Formula  Space group  Case  Theory  Result
trigonal In3GaTe2Se2  P3m1  -  r²SCAN+D3(BJ)  lattice constant a 4.104 Å; lattice constant c 17.23 Å; density 5.466 g/cm³; mean distance to the nearest neighbour 2.684 Å; mean distance from Se to its 3 nearest neighbours 2.622 Å
ScGe2SbS5  -  ultrathin sheet, parallel bilayer, S-on-S stacking  r²SCAN+rVV10  lattice constant a 3.801 Å; mean distance to the nearest neighbour 2.625 Å; height between the outermost atoms 28.44 Å; spacing of the two layers' centres 16.04 Å
InSbTe3  -  ultrathin sheet, two monolayers stacked with a 180° twist, tellurium above antimony  PBE+D3(BJ)  lattice constant a 4.255 Å; mean distance to the nearest neighbour 2.977 Å; height between the outermost atoms 17.13 Å; spacing of the two layers' centres 10.01 Å
MoSTe  -  ultrathin sheet  PBE+D3(BJ)  lattice constant a 3.321 Å; mean distance to the nearest neighbour 2.517 Å; height between the outermost atoms 3.388 Å
Tl2O  -  ultrathin sheet, double layer, interlayer rotation 180°, Tl over a subsurface Tl site  r2SCAN meta-GGA  lattice constant a 3.531 Å; mean distance to the nearest neighbour 2.541 Å; height between the outermost atoms 9.645 Å
Hf2N2IBr  -  ultrathin sheet, bilayer, parallel stacking, I over Hf  PBE+D3(BJ)  lattice constant a 3.639 Å; mean distance to the nearest neighbour 2.414 Å; height between the outermost atoms 16.81 Å; spacing of the two layers' centres 10.08 Å
Bi2Se2Te  -  ultrathin sheet, parallel bilayer, Se-on-Se stacking  r²SCAN+D3(BJ)  lattice constant a 4.214 Å; mean distance to the nearest neighbour 2.938 Å; height between the outermost atoms 18.26 Å; spacing of the two layers' centres 10.97 Å
tetragonal ZnCdTe2  P-4m2  -  DFT (PBEsol)  lattice constant a 4.429 Å; lattice constant c 6.315 Å; density 5.805 g/cm³; mean distance to the nearest neighbour 2.685 Å; mean distance from Zn to its 4 nearest neighbours 2.648 Å